According to r²SCAN on HSE06 geometries, the complex formed by a scandium-for-hafnium substitution and a nitrogen-for-oxygen substitution in ferroelectric orthorhombic HfO$_{2}$ (charge +1, spin 1/2, on the O site with 3 Hf at a mean 2.10 Å, about C1 symmetry, nucleus: Hf with 7 O at 2.09 to 2.29 Å, 3.08 Å from the atom with the most spin) (remark: the electron may be partly the host's own; the isotropic part lacks core polarization) has a Hf-177 isotropic HFCC of 27.5 MHz and an axial part (A∥ − A$_{iso}$)/2 of the ¹⁷⁷Hf hyperfine tensor of 2.40 MHz.